Computed values

HSE06 hybrid DFT predicts that Ga$_3$Al$_2$N$_2$As$_3$ in R3m has a density of states within about 0.2 eV of the Fermi level of 0.059 states/eV per atom. HSE06 hybrid DFT predicts that the (001) VPtB surface in Cmcm (7.3 Å film) has a density of states within about 0.2 eV of the Fermi level of 0.390 states/eV per atom. WC gives the (100) CaGa$_2$Al$_2$ surface in P4/nmm (8.6 Å film) a density of states within about 0.2 eV of the Fermi level of 0.400 states/eV per atom. r2SCAN meta-GGA predicts that the (100) V$_3$Ru$_4$Ni surface in I4/mmm (8.4 Å film) has a density of states within about 0.2 eV of the Fermi level of 1.058 states/eV per atom. SOGGA predicts that the (100) Zr$_2$Ni$_2$Sn surface in P4$_2$/mnm (3.5 Å film) has a density of states within about 0.2 eV of the Fermi level of 1.218 states/eV per atom. HSEsol gives the (110) surface of RuCoGaGe in F-43m (8.3 Å film) a density of states within about 0.2 eV of the Fermi level of 0.339 states/eV per atom. DFT-LDA predicts that the (110) Fe$_4$PdNi$_5$ surface in Pmmm (4.1 Å film) has a density of states within about 0.2 eV of the Fermi level of 1.186 states/eV per atom, a spin polarisation near the Fermi level of -66.89 % and a largest spin moment on one atom of 2.896 μB. r2SCAN meta-GGA gives the (001) Sc$_2$TiNbGe$_2$ surface in P$\bar{4}$m2 (22.0 Å film) a density of states within about 0.2 eV of the Fermi level of 0.655 states/eV per atom. r2SCAN meta-GGA predicts that a (010) surface slab of RuPdO$_4$ (about 10 Å thick ({110} on the underlying tetragonal axes), with C for the outermost O) has a density of states within about 0.2 eV of the Fermi level of 0.494 states/eV per atom. DFT (PBEsol) predicts that a (010) film of MoRuNi (about 8 Å thick (on the ordered crystal's own axes), with Ir for the outermost Ni) has a density of states within about 0.2 eV of the Fermi level of 1.086 states/eV per atom. DFT (PBEsol) gives the (311) CaF2-type nickel disilicide surface (9.8 Å film) a density of states within about 0.2 eV of the Fermi level of 0.289 states/eV per atom. HSE06 hybrid DFT gives the (010) Ir$_2$Rh$_3$ surface in P2$_1$/m (7.6 Å film) a density of states within about 0.2 eV of the Fermi level of 1.233 states/eV per atom. HSE06 hybrid DFT gives a (001) surface slab of Pt$_2$NiCu$_3$ (about 11 Å thick (on the ordered crystal's own axes)) a density of states within about 0.2 eV of the Fermi level of 0.490 states/eV per atom. HSE06 hybrid DFT gives YNbAsO in P4/nmm a density of states within about 0.2 eV of the Fermi level of 0.430 states/eV per atom. BEEF-vdW predicts that Ba$_2$CaFeO$_6$ in Fm$\bar{3}$m has a density of states within about 0.2 eV of the Fermi level of 0.435 states/eV per atom, a spin polarisation near the Fermi level of -97.98 % and a largest spin moment on one atom of 2.256 μB. DFT (PBEsol) gives a (100) film of Sc5GeS5 (about 11 Å thick (on the ordered crystal's own axes), with Y for the outermost Sc) a density of states within about 0.2 eV of the Fermi level of 0.275 states/eV per atom. r²SCAN+SOC predicts that Pd$_2$CuIn$_4$ in R$\bar{3}$m has a density of states within about 0.2 eV of the Fermi level of 0.404 states/eV per atom. r2SCAN meta-GGA gives the (100) FeSb$_2$O$_6$ surface in P4$_2$/mnm (4.7 Å film) a density of states within about 0.2 eV of the Fermi level of 0.172 states/eV per atom and a spin polarisation near the Fermi level of -58.47 %. r2SCAN meta-GGA gives the (11$\bar{2}$0) NiAuSnSb surface in P3m1 (10.3 Å film) a density of states within about 0.2 eV of the Fermi level of 0.499 states/eV per atom. DFT (PBEsol) gives the (110) MnP-type vanadium(II) sulfide surface (4.1 Å film) a density of states within about 0.2 eV of the Fermi level of 0.664 states/eV per atom. DFT-LDA gives the (110) surface of Fe4Pt3Ni in P4/mmm (5.6 Å film) a density of states within about 0.2 eV of the Fermi level of 1.017 states/eV per atom, a spin polarisation near the Fermi level of -54.59 % and a largest spin moment on one atom of 3.185 μB. r2SCAN meta-GGA predicts that the (010) TiNb$_3$Ga$_2$ surface in Cmmm (13.0 Å film) has a density of states within about 0.2 eV of the Fermi level of 0.928 states/eV per atom. r²SCAN+SOC gives the (110) Ta$_2$AuAl surface in P4mm (8.0 Å film) a density of states within about 0.2 eV of the Fermi level of 0.710 states/eV per atom. r2SCAN meta-GGA gives the (110) Pt$_5$PdCu$_4$ surface in P4/mmm (3.9 Å film) (remark: doubtful) a density of states within about 0.2 eV of the Fermi level of 1.332 states/eV per atom. r2SCAN meta-GGA predicts that the (001) surface of η-AuSn4 in Ccce (13.0 Å film) (remark: doubtful) has a density of states within about 0.2 eV of the Fermi level of 0.403 states/eV per atom. r2SCAN meta-GGA gives the (110) Ti$_5$WMn$_4$ surface in P4/mmm (8.4 Å film) (remark: doubtful) a density of states within about 0.2 eV of the Fermi level of 0.991 states/eV per atom, a spin polarisation near the Fermi level of -32.04 % and a largest spin moment on one atom of 3.294 μB. HSE12s gives Y$_2$RuCo in Fm$\bar{3}$m a density of states within about 0.2 eV of the Fermi level of 0.403 states/eV per atom and a mean Fermi velocity of 7.920 10⁵ m/s. DFT-LDA predicts that LaPdNiSb$_2$ in P4/nmm has a density of states within about 0.2 eV of the Fermi level of 0.414 states/eV per atom. HSE06 hybrid DFT gives the (010) V$_5$Ir surface in Cmmm (6.2 Å film) a density of states within about 0.2 eV of the Fermi level of 0.856 states/eV per atom. HSE12 predicts that the (11$\bar{2}$0) Ti$_2$CuAl$_4$ surface in R3m (4.2 Å film) (remark: doubtful: the cells may differ in a second way, such as a distortion that only some of them made, so their differences needn't come from the stated change) has a density of states within about 0.2 eV of the Fermi level of 0.414 states/eV per atom. r2SCAN meta-GGA predicts that the (100) surface of La2Ni2In in P4/mbm (11.3 Å film) has a density of states within about 0.2 eV of the Fermi level of 0.766 states/eV per atom. rVV10 predicts that the (001) surface of SbP5 in P21/m (16.3 Å film) has a density of states within about 0.2 eV of the Fermi level of 0.071 states/eV per atom.